gas-phase dissociative electron attachment e⁻ + TiCpCl → TiCp⁻ + Cl / r2SCAN-D4//ωB97X-D3(BJ) (remark: not checked against measurements; a ground state's spin is unsure; an electronic state is unsure) / thermochemical onset at 0 K 5.14 eV
the gas-phase dissociative electron attachment e⁻ + CHF=CH → CHFC⁻ + H, parent molecule: 2-fluorovinyl radical / ωB97M-V//ωB97X-D3(BJ) (remark: not checked against measurements) / thermochemical onset at 0 K 2.26 eV
gas-phase dissociative electron attachment e⁻ + SeCl(OiPr) → SeCl + OiPr⁻ / CCSD(T)//ωB97X-D3(BJ) (remark: not checked against measurements) / thermochemical onset at 0 K 0.68 eV
SiCl(NH₂)₂⁻ formation by electron attachment to gas-phase SiCl₂(NH₂)₂ with loss of a neutral chlorine atom / r2SCAN-D4//ωB97X-D3(BJ) (remark: not checked against measurements) / thermochemical onset at 0 K 3.48 eV
the gas-phase dissociative ionization e⁻ + WOCl4(C2H4) → WOCl3(C2H4)⁺ + Cl + 2 e⁻ / PBE0-D3(BJ)//ωB97X-D3(BJ) (remark: not checked against measurements) / thermochemical onset at 0 K 10.57 eV
the gas-phase ion-pair formation e⁻ + Co(allyl) → Co⁺ + allyl⁻ + e⁻ / ωB97M-V//ωB97X-D3(BJ) (remark: not checked against measurements; unsure, as CCSD(T) disagrees) / thermochemical onset at 0 K 8.73 eV
gas-phase ion-pair dissociation e⁻ + CF₃CH₂I → CF₃CHI⁺ + H⁻ + e⁻, parent molecule: 1,1,1-trifluoro-2-iodoethane / r2SCAN-D4//ωB97X-D3(BJ) (remark: not checked against measurements) / thermochemical onset at 0 K 12.30 eV
dissociative electron capture by Bi(SiH₃)₃ in the gas phase giving Bi(SiH₃)₂ + SiH₃⁻ / r2SCAN-D4//ωB97X-D3(BJ) (remark: not checked against measurements) / thermochemical onset at 0 K 0.85 eV
capture of a free electron by vapor-phase MoCl(CO)₄ with dissociation to MoCl(CO)₃⁻ + CO / B2GP-PLYP-D3(BJ)//ωB97X-D3(BJ) (remark: not checked against measurements) / thermochemical onset at 0 K -2.61 eV
the gas-phase dissociative ionization e⁻ + Fe(NO)2 → Fe(NO)⁺ + NO + 2 e⁻ / PBE0-D3(BJ)//ωB97X-D3(BJ) (remark: not checked against measurements) / thermochemical onset at 0 K 9.69 eV
gas-phase dissociative electron attachment e⁻ + BMe2(OAc) → BMe(OAc)⁻ + CH3 / ωB97M-V//ωB97X-D3(BJ) (remark: not checked against measurements) / thermochemical onset at 0 K 2.84 eV
the gas-phase ion-pair formation e⁻ + ZrMe(OMe) → Zr(OMe)⁺ + CH3⁻ + e⁻ / PBE0-D3(BJ)//ωB97X-D3(BJ) (remark: not checked against measurements; a ground state's spin is unsure) / thermochemical onset at 0 K 8.82 eV
gas-phase dissociative ionization e⁻ + VO(OMe)3 → VO(OMe)2⁺ + OCH3 + 2 e⁻ / ωB97M-V//ωB97X-D3(BJ) (remark: not checked against measurements) / thermochemical onset at 0 K 11.67 eV
gas-phase dissociative ionization e⁻ + 4-MeOC6H4NH2 → C7H8NO (SMILES COc1ccc([NH])cc1) + H⁺ + 2 e⁻, parent molecule: 4-methoxyaniline / r2SCAN-D4//ωB97X-D3(BJ) / thermochemical onset at 0 K 17.14 eV
electron-attachment-induced cleavage of vapor-phase C₂F₅Br into neutral CF₂BrCF₂ and the atomic fluorine anion, parent molecule: bromopentafluoroethane / CCSD(T)//ωB97X-D3(BJ) (remark: not checked against measurements) / thermochemical onset at 0 K 1.94 eV
the gas-phase dissociative electron attachment e⁻ + Si(nPr) → Si + nPr⁻ / r2SCAN-D4//ωB97X-D3(BJ) (remark: not checked against measurements) / thermochemical onset at 0 K 2.86 eV
the gas-phase dissociative electron attachment e⁻ + Ru(allyl)(cod) → Ru(cod) + allyl⁻, cod: 1,5-cyclooctadiene / ωB97M-V//ωB97X-D3(BJ) (remark: not checked against measurements) / thermochemical onset at 0 K 2.33 eV
gas-phase ion-pair formation e⁻ + AlCl3(py) → AlCl2(py)⁺ + Cl⁻ + e⁻, py: pyridine / ωB97M-V//ωB97X-D3(BJ) (remark: not checked against measurements) / thermochemical onset at 0 K 7.23 eV
InF(NH₂)⁺ + NH₂⁻ channel in the electron-impact ion-pair dissociation of gas-phase InF(NH₂)₂ / PBE0-D3(BJ)//ωB97X-D3(BJ) (remark: not checked against measurements) / thermochemical onset at 0 K 10.05 eV
the gas-phase dissociative ionization e⁻ + GeF4(py) → GeF4⁺ + pyridine + 2 e⁻, py: pyridine / PBE0-D3(BJ)//ωB97X-D3(BJ) (remark: not checked against measurements) / thermochemical onset at 0 K 15.32 eV
the gas-phase dissociative electron attachment e⁻ + CF3CHF → C2HF3⁻ + F, parent molecule: 1,2,2,2-tetrafluoroethyl radical / ωB97M-V//ωB97X-D3(BJ) (remark: not checked against measurements) / thermochemical onset at 0 K 3.49 eV
gas-phase dissociative ionization e⁻ + InMe2(SMe) → InMe(SMe)⁺ + CH3 + 2 e⁻ / ωB97M-V//ωB97X-D3(BJ) (remark: not checked against measurements) / thermochemical onset at 0 K 9.02 eV
the gas-phase dissociative electron attachment e⁻ + LaHEt2 → LaEt2 + H⁻ / PBE0-D3(BJ)//ωB97X-D3(BJ) (remark: not checked against measurements) / thermochemical onset at 0 K 2.29 eV
gas-phase dissociative electron attachment e⁻ + TaF4(NHtBu) → TaF4 + NHtBu⁻ / PBE0-D3(BJ)//ωB97X-D3(BJ) (remark: not checked against measurements) / thermochemical onset at 0 K 3.33 eV